{"compound": "the reaction NH3* + I* → NH2* + HI* on Al/Ni-terminated NiAl(110)", "method": "RPBE//rev-vdW-DF2", "remark": "not checked against measurements", "reaction energy (each species adsorbed separately) [eV]": 1.64}
{"compound": "aqueous conversion of [Sc(NH2OH)(H2O)6]³⁺ (capped octahedral, singlet, ligand bound by 1 O on N, protonated at amine N) to [Sc(NH2OH)(H2O)5]³⁺ (octahedral, singlet, ligand bound by 1 O on N, protonated at amine N)", "system": "balanced by liquid water; ligand, in any protonation state: hydroxylamine", "method": "ωB97M-V/SMD//B3LYP-D4 with no outer waters", "remark": "not checked against measurements", "standard Gibbs energy change at 25 °C [kJ/mol]": 0.0}
{"compound": "InGaZnO4 in the amorphous state", "system": "O atom (neighbours In at 2.10 Å (which has 5 O), In at 2.13 Å (5 O), In at 2.18 Å (6 O); 2.51 Å from the defect) at interstitial H (charge -1; as H on metal; nearest metals Zn at 1.7 Å, Zn at 1.7 Å, Ga at 2.2 Å, In at 2.8 Å and In at 3.0 Å)", "method": "HSE06 on r2SCAN geometries", "remark": "such values missed their lab check; a learned potential made the glass; usually not the lowest form at this charge; the sign means little, as η is near 1", "quadrupole coupling C_Q of ¹⁷O [MHz]": -5.86, "field-gradient asymmetry η": 0.96}
{"compound": "HfO2", "space_group": "Pca21", "system": "Si on Hf's site, in its lowest form at each charge", "method": "DD-r2SCAN", "remark": "not checked against measurements", "relaxation volume (charge -1, Fermi level at the valence band top) [Å³]": 3.3, "relaxation volume (charge -1, Fermi level at the conduction band bottom) [Å³]": 1.5}
{"compound": "the reaction MoF2* → MoF* + F* on Mo(111)", "method": "r2SCAN+rVV10//rev-vdW-DF2", "remark": "this method puts whole depositions too far uphill", "reaction energy (each species adsorbed separately) [eV]": 0.23}
{"compound": "otherwise H-covered Si(110)", "system": "reaction GeH4(g) → GeH3* + H* (dissociative adsorption; GeH3 goes to the Si atom and H to the Ge atom) at two bonded surface atoms (bare Si and bare Ge), 1.25 nm² cell", "method": "transition-state theory on HSE06-D3(BJ)//r2SCAN+rVV10 with a ωB97M-V cluster correction", "remark": "r2SCAN+rVV10 missed its lab check on barriers; a lower path may exist; one fragment hasn't reached its own site", "log10 of the rate constant of crossing the barrier in s⁻¹ (from the adsorbed state, 800 °C)": 9.4, "log10 of the rate constant of crossing the barrier in s⁻¹ (from the adsorbed state, 1000 °C)": 9.9}
{"compound": "the gas-phase dissociation InMe2(OH2) → InMe2 + H2O", "method": "r2SCAN-D4//ωB97X-D3(BJ)", "remark": "not checked against measurements", "bond dissociation energy at 0 K [eV]": 0.32}
{"compound": "(Ga, La)-codoped w-AlN with Ga on 16.7% and La on 16.7% of cation sites", "system": "fully relaxed, single Al32Ga8La8N48 SQS", "method": "DFT-PBEsol", "remark": "the same calculation in r2SCAN+rVV10 missed its lab check", "electromechanical coupling kt² [%]": 4.0}
{"compound": "free pair of neutral boron and gallium atoms", "system": "lowest-energy state found, zero impact parameter, as a function of c.m. collision energy", "method": "scalar-relativistic PBE0", "remark": "not checked against measurements", "distance of closest approach (at 1000 eV) [Å]": 0.3322, "distance of closest approach (at 3000 eV) [Å]": 0.2029}
{"compound": "a-Ta2O5 with a surface OH coverage of 4.7 per nm²", "system": "H2O adsorbed on a full inhibitor layer of butylphosphonic acid (bound by BuPO3H2 + OH* → PC4H10O3* + H2O; 4.7 per nm²), 1.27 nm² supercell, gas pressure 10 Pa", "method": "transition-state theory on r2SCAN+rVV10", "remark": "this method missed its lab check on layers' densities and losses; one patch of a glass that a learned potential made; the reference surface relaxed to a lower form; the slab has a lower form", "log10 of the equilibrium fractional coverage by the intact molecule, ignoring reactions (250 °C)": -6.0}
{"compound": "monoclinic (P21/c) ZrO2 with Er on 6.25% of the cation sites and compensating vacancies on 1.56% of the O sites", "system": "stress-free, one quasi-random Zr30Er2O63 cell", "method": "DFT-r2SCAN", "remark": "not checked against measurements; 4f levels left out", "calculated band gap (counting any defect levels) [eV]": 4.0}
{"compound": "gas-phase dissociation InH3(NMe3)⁺ (in loosely held pieces) → InH2(NMe3)⁺ + H", "method": "ωB97M-V//ωB97X-D3(BJ)", "remark": "not checked against measurements", "dissociation energy at 0 K [eV]": 0.03}
{"compound": "a-Si3N4 with 4.3 NH2/nm² and 4.3 NH/nm²", "system": "reaction [CHO2]* + Hf(NMe2)4 → NMe2* + [CHO2]Hf(NMe2)3 (Hf(NMe2)4 = tetrakis(dimethylamido)hafnium) at a full inhibitor layer of HCOOH (bound by HCOOH + NH2* → CHO2* + NH3; 4.3 per nm²), less one molecule per cell,, 1.16 nm² supercell, gas pressure 10 Pa", "method": "transition-state theory on HSE06-D3(BJ)//r2SCAN+rVV10", "remark": "not checked against measurements; an unconfirmed saddle; its edge-sharing tetrahedra may be unusually reactive; one patch of a glass that a learned potential made; the slab has a lower form; with estimated vibrations", "log10 of the net rate per site in s⁻¹, ignoring competing reactions (150 °C)": -6.3, "log10 of the net rate per site in s⁻¹, ignoring competing reactions (250 °C)": -6.2, "log10 of the net rate per site in s⁻¹, ignoring competing reactions (350 °C)": -6.1}
{"compound": "Al(tBu)3 adsorbed on α-cristobalite SiO2(101) with 4.9 single silanols per nm²", "system": "molecular adsorbate, areal density 0.61 nm⁻²", "method": "r2SCAN+rVV10", "shortest bond from adsorbate Al to surface O [Å]": 2.03, "largest change in Al-C bond length on adsorption [Å]": 0.023}
{"compound": "bare TiN (100) substrate", "system": "C atom (bonded to 3 H and N; one of 10 alike) of intact adsorbed Ta(NMe2)5, surface coverage 0.86 nm⁻²", "method": "PBEsol ΔSCF on r2SCAN+rVV10 geometries", "remark": "its lab check passed, but had no case like this; the hole is probably overscreened in this small cell", "core-level C 1s binding energy (from the Fermi level, calibrated to one measured line) [eV]": 286.00}
{"compound": "Al(CH2CHCH2)I2(a) → AlI2(a) + CH2CHCH2(a), CoAl(110), Al/Co termination", "method": "harmonic transition-state theory on optB88-vdW//rev-vdW-DF2", "remark": "the same calculation in rev-vdW-DF2 missed its lab check on barriers; a bond is so stretched that an adsorbate may be little more than its pieces; only an estimate, as no saddle converged", "log10 of the backward rate constant in s⁻¹ (300 °C, per site at unit coverages)": 3.2}
{"compound": "reaction Ti(CH3)CpCl2* + H* → TiCpCl2* + CH4* on Al-terminated γ-TiAl(110)", "method": "harmonic transition-state theory on r2SCAN+rVV10//rev-vdW-DF2", "remark": "the same calculation in rev-vdW-DF2 missed its lab check on barriers; the energy of spin polarization is rev-vdW-DF2's; the barrier may be far too high, as the path may not begin at the reactant's lowest pose; the slab's lower magnetic state isn't used", "log10 of the backward rate constant in s⁻¹ (300 °C, per site at unit coverages)": -8.8}
{"compound": "aqueous deprotonation reaction [Co(HO2)(H2O)5]⁺ → [Co(HO2)(OH)(H2O)4] + H⁺", "system": "ligand, in any protonation state: peroxide", "method": "r2SCAN-D4/SMD//B3LYP-D4 with 12 explicit outer waters", "remark": "the same calculation in ωB97M-V/SMD missed its lab check; the method's mean absolute error on like measurements is 2.6 log units", "pKa at 25 °C": 6.8}
{"compound": "H/Si(111) at a coverage of one H on every top-layer Si atom", "system": "etch step (*Si)GeBr3 + H2O(g) → *SiH + GeBr3(OH)(g) (H2O breaking the last Ge-Si back bond), cell area 1.15 nm²", "method": "transition-state theory on r2SCAN+rVV10", "remark": "this method missed its lab check on barriers", "log10 of the rate of crossing the barrier in s⁻¹ (from the gas at 1 Torr, per free site, 25 °C)": -32.0, "log10 of the rate of crossing the barrier in s⁻¹ (from the gas at 1 Torr, per free site, 250 °C)": -17.2, "log10 of the rate of crossing the barrier in s⁻¹ (from the gas at 1 Torr, per free site, 600 °C)": -9.1, "log10 of the rate constant of crossing the barrier in s⁻¹ (from the adsorbed state, 25 °C)": -26.9, "log10 of the rate constant of crossing the barrier in s⁻¹ (from the adsorbed state, 250 °C)": -10.6}
{"compound": "Σ31 (651)[-111] symmetric tilt grain boundary in CsCl-type IrAl", "method": "DFT-r2SCAN", "shortest Al-Al distance [Å]": 2.70, "shortest Al-Ir distance [Å]": 2.42, "shortest Ir-Ir distance [Å]": 2.78}
{"compound": "Hf0.5Zr0.5O2:Er (Pca2₁, 6.25% cation-site substitution, 1.56% of O sites vacant for charge balance)", "system": "zero pressure, single Hf15Zr15Er2O63 SQS realization, uniform (no nucleation or domain walls) switching via Pbcm with through-plane O displacement past the cations", "method": "HSE06 on r2SCAN+rVV10 geometries", "remark": "4f levels left out", "calculated band gap (at the transition state) [eV]": 4.8}
{"compound": "product complex of the gas-phase reaction Hf(N(CH3)2)3Cp + HOSiH2OSiH2OH → Hf(OSiH2OSiH2OH)(N(CH3)2)3 + CpH", "system": "singlet; second reactant: a molecular model of a pair of neighbouring silanols; surface modeled: silica", "method": "r2SCAN-D4//ωB97X-D3(BJ)", "remark": "not checked against measurements", "enthalpy at 298 K relative to the separated reactants [kJ/mol]": -78.2}
{"compound": "antiparallel bilayer of PtS2 on GaS midway between AbbA BaC and AbbA CbA stacking", "system": "stacking written from the bottom layer up, anion sites capitalized, lattice mismatch fully accommodated by strain", "method": "HSE06-D3(BJ) on r2SCAN+rVV10 geometries", "remark": "not checked against measurements; sensitive to the layer spacing, which this method didn't relax", "energy relative to AbbA BaC stacking [meV per unit cell]": 17.92}
{"compound": "pre-reaction complex for the gas-phase abstraction reaction NiCl2 + H → NiCl + HCl", "system": "in the doublet electronic state", "method": "PBE0-D3(BJ)//ωB97X-D3(BJ)", "remark": "not checked against measurements", "enthalpy at 298 K relative to the separated reactants [kJ/mol]": -135.2}